ordered Mg₀.₅Zn₀.₅Sc₂O₄ in F4̄3m (+2.4% [001] uniaxial strain, lateral dimensions fixed) was studied in GLLB-SC, where its computed band-gap energy equals 6.46 eV.